Task: estimate the r2SCAN+U result for PrEuTiO4 (Cc, No. 9).
Answer: volume 13.9 Å³/atom